Computed values

At the SCAN+rVV10 level, B2Ga3P3Sb2 (No. 160) (-0.5% biaxial strain in the (0001) plane) shows a computed energy band gap of 0.00 eV.

At the r²SCAN level, CuPd3 (No. 194) shows an electron-phonon resistivity at 300 K of 11.8 μΩ cm.

According to revM06, AgZnPO4 (silver zinc phosphate) (No. 82) (-0.8% biaxial strain in the (001) plane) has a computed minimum direct energy gap of 6.382 eV, an energy relative to the unstrained structure of 0.327 meV per atom and a mean in-plane stress σ∥ (positive = tensile) of -0.406 GPa.

At the GGA-PBEsol level, Al2C2TaTi3 (No. 156) shows a heat of formation of -0.74 eV/atom.

According to HSE06+D3, F2O6P2Ti (No. 164) (-0.75% biaxial strain in the (0001) plane) has a cell parameter a of 5.178 Å, a density ρ of 2.864 g/cc, a mean nearest-neighbor separation of 1.543 Å, a smallest first-neighbour distance of phosphorus of 1.497 Å, a d_max from P to its first coordination shell of 1.541 Å and a perpendicular strain ε⊥ along the (0001) normal of 1.213 %.

At the vdW-DF3-opt1 level, O8P2SrTi (No. 147) shows a computed minimum direct energy gap of 2.959 eV.

According to GGA-PBEsol, N5Nb3 (No. 63) has a heat of formation of -0.97 eV/atom.

According to GGA-PBEsol, Ag2MgY (No. 225) has a volume per atom of 20.5 Å3/atom.

At the LDA level, IrMo3Ti4 (No. 47) (remark: doubtful: it includes the strain energy of another functional's geometry) shows a heat of formation of -0.36 eV/atom.

At the PET-OMat-S (machine-learned potential) level, AuHf2V (No. 123) shows a volume per atom of 18.7 Å3/atom.

At the GGA-PBEsol level, Lu3O4ScSe3 (No. 38) (on the lattice of Lu3ScS3O4) (remark: doubtful: the k-mesh, or the interpolation on it, may be too coarse) shows a mean high-frequency relative permittivity of 14.88.

According to DSH+SOC, BrCs2F3Sn (No. 107) has a computed energy band gap of 6.24 eV.

At the rVV10 level, Au2Br6Ru (No. 148) (on the lattice of Ag2RuBr6) (remark: doubtful) shows a lowest Γ-point phonon frequency excluding acoustic modes (imaginary reported as negative) of 20.17 cm⁻¹.

According to HSE, ordered AgGaS1.5Te0.5 (No. 5) (-3% biaxial strain in the (001) plane) has a cell parameter a of 11.82 Å, a lattice constant b of 5.661 Å, a c lattice constant of 6.218 Å, a density ρ of 5.203 g/cc, a mean nearest-neighbor separation of 2.389 Å and a smallest first-neighbour distance of tellurium of 2.591 Å.

According to r²SCAN, B3N2P (I-4m2) (-1.5% biaxial strain in the (110) plane) has a perpendicular strain ε⊥ along the (110) normal of 0.650 %.

At the AM05 level, CMo3N3Ti (No. 156) (remark: doubtful: it includes the strain energy of another functional's geometry) shows a heat of formation of -0.72 eV/atom.

According to LDA, CuAuSn (I4/mmm) (+1.5% biaxial strain in the (001) plane, other dimensions held) has a density of electronic states g(E) within roughly 0.2 eV on either side of the Fermi level of 0.314 states/eV per atom.

At the GGA-PBEsol level, ordered Sn0.2Ge0.8S0.2Se0.8 (No. 160) (remark: doubtful: it relaxed to a cell whose proportions differ from the given one's by over 8%) shows a lowest Γ-point phonon frequency excluding acoustic modes (imaginary reported as negative) of 45.77 cm⁻¹.

According to LDA, TiNb3 (P4/nmm) has a density of electronic states g(E) within roughly 0.2 eV on either side of the Fermi level of 1.661 states/eV per atom.

According to MACE-MPA-0 (machine-learned potential), MnSiO3 (R-3) (+1.6% biaxial strain in the (0001) plane) (remark: without LO-TO splitting) has a highest-frequency Γ mode without LO–TO splitting of 728 cm⁻¹.

At the LDA level, BaIrO6Pd (No. 149) (-2.4% biaxial strain in the (0001) plane, other dimensions held) shows a computed energy band gap of 0.00 eV.

At the HSE level, ZnCdGe2P3As (P1) (remark: doubtful: it includes the strain energy of another functional's geometry) shows a heat of formation of -0.20 eV/atom.

At the PET-OMat-S (machine-learned potential) level, Li2S2Sr (No. 164) (remark: without LO-TO splitting) shows a highest-frequency Γ mode without LO–TO splitting of 388 cm⁻¹.

According to HSE03, KICl2 (potassium dichloroiodate(I)) (No. 166) has a computed energy band gap of 3.15 eV.